When a neutral antimony monovacancy in ordered GaAs$_{0.6}$Sb$_{0.4}$ (space group Cm) (30-atom cell) is calculated with PBEsol (remark: doubtful), the net spin moment of the cell is 0.191 μB and the largest spin moment on one atom is 0.032 μB.